We ran DFT-HSE06 on Al2 Ni3 Rh3 in Pmmm (remark: doubtful) and found that its wavenumber of the lowest-lying optical phonon at the Brillouin zone centre (negative if imaginary) is -356.9 1/cm.

We ran DFT-PBEsol on Li2 Se2 Sr1 in C2/c and found that its wavenumber of the lowest-lying optical phonon at the Brillouin zone centre (negative if imaginary) is -96.44 1/cm, its direction-averaged optical dielectric constant is 4.804 and its n_avg (long-wavelength limit, mean over directions) is 2.192.

When Hg2 Li1 S4 Tl1 in I-42m is calculated with DFT-r2SCAN, the wavenumber of the lowest-lying optical phonon at the Brillouin zone centre (negative if imaginary) is 30.75 1/cm.

We ran DFT-PBEsol on C12H30I4N2 in C2/m (under 3 GPa) (remark: doubtful: the cell isn't fully relaxed) and found that its wavenumber of the lowest-lying optical phonon at the Brillouin zone centre (negative if imaginary) is 32.85 1/cm, its direction-averaged optical dielectric constant is 4.131 and its n_avg (long-wavelength limit, mean over directions) is 2.033.